First-principles data

Within HSE06, O interstitial in an amorphous Ga-Zn mixed oxide (Ga:Zn = 1:2 by moles of metal) (peroxide site, distances for charge 0: r(Zn–O_a) = 1.92, 2.08 Å, r(Ga–O_b) = 1.88 Å, r(Zn–O_b) = 2.03 Å, EC − EF = 0, ref. ½O2) (remark: a learned potential made the glass; not checked against measurements, and a related check on crystals missed; one site in one model; includes a lasting rearrangement of the glass) is found to have a defect formation energy, q = -2 of -1.79 eV. Within dielectric-dependent r2SCAN hybrid on r2SCAN geometries, the sessile 1/6⟨20-23⟩ partial bounding an I1 basal stacking fault in Al1 N1 (P6_3mc, no. 186) (b = 1/6⟨2-203⟩, line direction ⟨11-20⟩, stacking fault on (0001), lowest-energy core structure found, dislocation dipole array with core separation 16 Å) (remark: not checked against measurements) is found to have an average line energy of the Al- and N-terminated dislocation cores, sum of core, elastic strain and fault terms of 2.578 eV/Å.